r2SCAN+U and HSE06 predicts that CaMn(SeO4)2 (I-4m2) (remark: signs depend on the cell's orientation) has a piezoelectric coefficient e15 of 0.41 C/m2 and a piezoelectric coefficient e31 of 0.05 C/m2.